DFT results

## Zn7P10 in Fdd2
r²SCAN+SOC results
undoped electrical conductivity over relaxation time along the b axis at 900 K: 0.00021 ×10¹⁸ per Ω m s

## Pd2Cu3Au in P4/mmm
r²SCAN results
quadrupole asymmetry parameter for palladium: 0.00
unsigned quadrupole coupling constant (QCC) of Pd: 0.696 MHz
maximum palladium nuclear quadrupole resonance (NQR) frequency: 0.209 MHz
principal EFG component V_zz at the Au site: -8.23 ×10²¹ V/m²
quadrupole asymmetry parameter for gold: 0.00
unsigned quadrupole coupling constant (QCC) of Au: 109 MHz